{"compound": "face-centered cubic Tc", "system": "substitutional Mo dopant, site fraction 1/27", "method": "PBE", "electronic DOS in a window of about ±0.4 eV centered on the Fermi energy [states/eV per atom]": 1.072}
{"compound": "corundum-type In2O3", "system": "(0001) face, t_film = 12.1 Å", "measured": "bulk In2O3 (corundum (α), R-3c): optical gap = 3.7 eV", "method": "PBEsol", "theoretical band gap [eV]": 1.29}
{"compound": "CaNiGeH", "space_group": "P4/nmm, #129", "method": "PBE", "electronic DOS in a window of about ±0.4 eV centered on the Fermi energy [states/eV per atom]": 0.371}
{"compound": "TaWS3Te", "space_group": "P3m1, #156", "system": "neutral native W interstitial, supercell of 24 atoms", "method": "optB88-vdW", "electronic DOS in a window of about ±0.4 eV centered on the Fermi energy [states/eV per atom]": 0.383}
{"compound": "Ni3Cu3Sn2", "space_group": "Pmm2, #25", "system": "Ag replacing Cu (site 2 of 2), site fraction 1/12", "method": "PBEsol", "cell length a [Å]": 4.285, "b-axis lattice constant [Å]": 5.388, "length of lattice vector c [Å]": 4.575, "mean distance between the dopant and its 12 nearest neighbours [Å]": 2.717, "volume change per atom [%]": 1.454}
{"compound": "MoSTe", "system": "Sb substituting for Te in a sheet, 8.33% Sb", "method": "PBE", "separation of the outermost nuclei along the surface normal [Å]": 3.420, "mean distance between the dopant and its 3 nearest neighbours [Å]": 2.789, "change in the in-plane area per atom [%]": 0.595}
{"compound": "LiHg3", "space_group": "P6_3/mmc, #194", "system": "(0001) face, t_film = 9.4 Å", "method": "rev-vdW-DF2", "remark": "doubtful: it includes the strain energy of another functional's geometry", "surface energy σ [J/m^2]": 0.45}
{"compound": "ordered Ga0.5Al0.5Bi", "space_group": "P3m1, #156", "method": "PBEsol", "remark": "without LO-TO splitting", "ω_max(Γ) [cm^-1]": 283}